Computed values

compound & space group & case & method & remark & result \\
\hline
TiCrNiAl & F-43m & +1.2% uniaxial strain along [001] & AM05 & - & mean density of states in a window of roughly ±0.2 eV centred on EF 1.477 states/eV per atom; Fermi velocity averaged over the Fermi surface 1.242 10⁵ m/s; spin polarization near EF -77.03 %; largest single-site spin moment (m_max) 1.014 Bohr magnetons; energy difference ΔE with respect to the unstrained lattice 0.527 meV atom⁻¹; uniaxial stress (tension positive) 1.113 GPa \\
tetragonal TiNi6In & No. 123 & using the VNi6In cell parameters & r2SCAN meta-GGA & - & mean density of states in a window of roughly ±0.2 eV centred on EF 0.779 states/eV per atom \\
cubic Te & No. 221 & - & DFT-LDA & - & mean density of states in a window of roughly ±0.2 eV centred on EF 0.548 states/eV per atom; Fermi velocity averaged over the Fermi surface 16.10 10⁵ m/s; Drude ħω_p (rms average over x, y and z) 11.05 eV; direction-averaged resistivity scaling figure of merit (ρ0λ) 6.490 10⁻¹⁶ Ω m² \\
cubic TiWMoIr & No. 216 & - & TPSS & - & mean density of states in a window of roughly ±0.2 eV centred on EF 0.759 states/eV per atom; Fermi velocity averaged over the Fermi surface 3.557 10⁵ m/s \\
WAl5 & R32 & +1.2% uniaxial strain along [1-100] & OFR2 & - & mean density of states in a window of roughly ±0.2 eV centred on EF 0.260 states/eV per atom; energy difference ΔE with respect to the unstrained lattice 1.204 meV atom⁻¹; uniaxial stress (tension positive) 2.287 GPa \\
MoNi2Al & P4/mmm & - & WC & - & mean density of states in a window of roughly ±0.2 eV centred on EF 0.778 states/eV per atom; Fermi velocity averaged over the Fermi surface 3.806 10⁵ m/s \\
rhombohedral CoNi2Ag & No. 166 & - & rev-vdW-DF2 & - & mean density of states in a window of roughly ±0.2 eV centred on EF 1.241 states/eV per atom; Fermi velocity averaged over the Fermi surface 2.838 10⁵ m/s; spin polarization near EF -73.02 %; largest single-site spin moment (m_max) 1.735 Bohr magnetons \\
orthorhombic Sn4SiGe5 & No. 44 & - & DFT (PBEsol) & - & mean density of states in a window of roughly ±0.2 eV centred on EF 0.091 states/eV per atom \\
orthorhombic V5Ge & No. 65 & - & LDA (VWN) & - & mean density of states in a window of roughly ±0.2 eV centred on EF 0.962 states/eV per atom \\
cubic CaAlF6 & No. 225 & - & DFT-LDA & - & mean density of states in a window of roughly ±0.2 eV centred on EF 1.274 states/eV per atom \\
tetragonal Ti2AgIn & No. 123 & - & HISS & - & mean density of states in a window of roughly ±0.2 eV centred on EF 0.445 states/eV per atom; spin polarization near EF 25.29 %; largest single-site spin moment (m_max) 0.931 Bohr magnetons \\
tetragonal TiCoAl & No. 107 & uniaxial [001] strain of -0.5% & HSE06 hybrid DFT & - & mean density of states in a window of roughly ±0.2 eV centred on EF 0.556 states/eV per atom; Fermi velocity averaged over the Fermi surface 3.105 10⁵ m/s; energy difference ΔE with respect to the unstrained lattice 0.168 meV atom⁻¹; uniaxial stress (tension positive) -0.769 GPa \\
trigonal WVS3Se & No. 156 & - & HSE06+D3(BJ) & - & mean density of states in a window of roughly ±0.2 eV centred on EF 0.069 states/eV per atom; spin polarization near EF 19.54 %; largest single-site spin moment (m_max) 1.054 Bohr magnetons \\
orthorhombic MoPt3 & No. 59 & +1.6% isotropic strain within the (100) plane & r2SCAN meta-GGA & - & mean density of states in a window of roughly ±0.2 eV centred on EF 0.699 states/eV per atom; energy difference ΔE with respect to the unstrained lattice 11.91 meV atom⁻¹; avg. in-plane stress (+ = tension) 7.402 GPa \\
tetragonal Nb5Mo3 & No. 123 & pressure: 3 GPa & WC & - & mean density of states in a window of roughly ±0.2 eV centred on EF 0.747 states/eV per atom \\
cubic Ta7In & No. 225 & - & MS-B86bl & doubtful: the average over energy may be far from the value at the Fermi level itself, and can even change the other way & mean density of states in a window of roughly ±0.2 eV centred on EF 1.151 states/eV per atom \\
tetragonal Ta2Pb & No. 139 & (110) plane strained biaxially by -3.6%, remaining dimensions unchanged & M06-SX & - & mean density of states in a window of roughly ±0.2 eV centred on EF 0.231 states/eV per atom; Fermi velocity averaged over the Fermi surface 7.794 10⁵ m/s \\
TaGeSi & P4/mmm & - & HSE06 hybrid DFT & - & mean density of states in a window of roughly ±0.2 eV centred on EF 0.220 states/eV per atom \\
tetragonal MoAu2Cu & No. 123 & - & AM05 & - & mean density of states in a window of roughly ±0.2 eV centred on EF 0.652 states/eV per atom \\
tetragonal Ag4TeSe5 & No. 87 & - & r2SCAN meta-GGA & - & mean density of states in a window of roughly ±0.2 eV centred on EF 0.485 states/eV per atom; Voigt–Reuss–Hill shear modulus 23.20 GPa; Hill-averaged Young's modulus 62.58 GPa; second-order elastic constant C11 102.1 GPa; second-order elastic constant C12 47.30 GPa; second-order elastic constant C13 47.11 GPa \\
hexagonal Zr4C2SbTe & No. 187 & - & MS2 & - & mean density of states in a window of roughly ±0.2 eV centred on EF 0.381 states/eV per atom \\
trigonal Fe2Co3Ge & No. 164 & - & r2SCAN meta-GGA & - & mean density of states in a window of roughly ±0.2 eV centred on EF 0.212 states/eV per atom; spin polarization near EF 39.40 %; largest single-site spin moment (m_max) 3.152 Bohr magnetons \\
CaY2InS & P4/mmm & on the lattice of CaLa2InS & HSE06 hybrid DFT & - & mean density of states in a window of roughly ±0.2 eV centred on EF 0.495 states/eV per atom \\
tetragonal Mn2P & No. 140 & +2.4% [001]/[110] shear strain & DFT (PBEsol) & - & mean density of states in a window of roughly ±0.2 eV centred on EF 1.198 states/eV per atom; energy difference ΔE with respect to the unstrained lattice 1.957 meV atom⁻¹; shear stress component 2.446 GPa \\